Computed values

We ran DD-RSH-CAM on the manganese interstitial in ordered In0.75Al0.25As (space group P-43m, No. 215) (chemically ordered alloy) (remark: this charge state isn't settled) and found that its nearest-neighbour Mn–As distance, charge state +2 is 2.60 Å.